Simulation summary

Calculations on triclinic BO3Sr (P1) with r²SCAN yield a D_calc of 3.558 g cm⁻³, a ⟨dNN⟩ of 1.592 Å, an a of 3.735 Å, a lattice constant b of 5.139 Å, a unit-cell parameter c of 7.663 Å and a mean distance between the Sr site and its first-shell neighbors of 2.596 Å.

With r²SCAN, we obtain for trigonal MgS3TeZn3 (P3m1) a D_calc of 4.093 g cm⁻³, a ⟨dNN⟩ of 2.392 Å, an a of 3.995 Å, a unit-cell parameter c of 13.04 Å and an average of the 4 shortest interatomic distances from the Mg site of 2.442 Å.

Calculations on monoclinic MoO4S4W3 (Pm) with r2SCAN+D3(BJ) yield a D_calc of 7.935 g cm⁻³, a ⟨dNN⟩ of 2.138 Å, an a of 5.095 Å, a lattice constant b of 2.985 Å, a unit-cell parameter c of 11.55 Å and an interaxial angle β in the conventional cell of 90.04 degrees.

With GGA-PBEsol, we obtain for tetragonal AlMg4 (I4/m) a D_calc of 1.957 g cm⁻³, a ⟨dNN⟩ of 3.067 Å, an a of 6.930 Å, a unit-cell parameter c of 4.388 Å and an average of the 12 shortest interatomic distances from the Mg site of 3.103 Å.

Calculations on monoclinic BBaLiO3 (C2/m) with r²SCAN yield a D_calc of 4.538 g cm⁻³, a ⟨dNN⟩ of 1.740 Å, an a of 9.299 Å, a lattice constant b of 5.472 Å, a unit-cell parameter c of 5.866 Å and an interaxial angle β in the conventional cell of 95.21 degrees.

With r²SCAN, we obtain for orthorhombic Ge3Pb2SeTe4 (Imm2) a D_calc of 6.639 g cm⁻³, a ⟨dNN⟩ of 2.878 Å, an a of 4.246 Å, a lattice constant b of 6.141 Å, a unit-cell parameter c of 23.44 Å and an average of the 6 shortest interatomic distances from the Pb site of 3.199 Å.

With r²SCAN, we obtain for monoclinic LuO7ScSi2 (C2) a D_calc of 4.866 g cm⁻³, a ⟨dNN⟩ of 1.723 Å, an a of 6.654 Å, a lattice constant b of 8.663 Å, a unit-cell parameter c of 4.698 Å and an interaxial angle β in the conventional cell of 102.0 degrees.

Calculations on monoclinic BeHg4Se5TeZn (Cm) with r²SCAN yield a D_calc of 7.230 g cm⁻³, a ⟨dNN⟩ of 2.455 Å, an a of 7.320 Å, a lattice constant b of 12.58 Å, a unit-cell parameter c of 6.978 Å and an interaxial angle β in the conventional cell of 90.38 degrees.

Calculations on tetragonal CaHO2V (P4/mmm) with r²SCAN (remark: not the ground state; doubtful) yield a D_calc of 4.054 g cm⁻³, a ⟨dNN⟩ of 1.977 Å, an a of 3.820 Å, a unit-cell parameter c of 3.482 Å and an average of the 12 shortest interatomic distances from the Ca site of 2.623 Å.

With r²SCAN, we obtain for orthorhombic InLaN4Sc2 (Pmmm) a D_calc of 6.083 g cm⁻³, a ⟨dNN⟩ of 2.321 Å, an a of 3.342 Å, a lattice constant b of 4.898 Å, a unit-cell parameter c of 6.663 Å and an average of the 6 shortest interatomic distances from the La site of 2.453 Å.

With r²SCAN, we obtain for cubic CuRh2Ta (Fm-3m) a D_calc of 13.21 g cm⁻³, a ⟨dNN⟩ of 2.639 Å, an a of 6.095 Å and an average of the 8 shortest interatomic distances from the Ta site of 2.639 Å.

With r²SCAN, we obtain for 4H-Au (P63/mmc) (started as P63/mmc) a D_calc of 18.62 g cm⁻³, a ⟨dNN⟩ of 2.888 Å, an a of 2.888 Å, a unit-cell parameter c of 9.722 Å and a smallest separation between any gold atom and another atom of 2.888 Å. Experimentally, Au (native gold, Fm-3m) has a density of 19.3 g/cm³.